compound  symmetry  functional  result
CsZnPuSe3  Cmcm, No. 63  r2SCAN+rVV10 shifted to the HSE06 gap  refractive index at 589 nm (along a) 2.48; refractive index at 589 nm (along b) 2.20; refractive index at 589 nm (along c) 2.40
Sr5Ti2N6  P-1, No. 2  r2SCAN shifted to the HSE06 gap  refractive index at 589 nm (at 54° from c) 2.50; refractive index at 589 nm (at 22° from b) 2.55; refractive index at 589 nm (at 19° from a) 2.58
ErHBrCl  P-3m1, No. 164  r2SCAN+rVV10 shifted to the HSE06 gap  refractive index at 589 nm (across c) 2.11; refractive index at 589 nm (along c) 2.01
TmAgTe2  P-421m  r2SCAN+rVV10 shifted to the HSE06 gap  refractive index at 589 nm (across c) 3.74; refractive index at 589 nm (along c) 3.70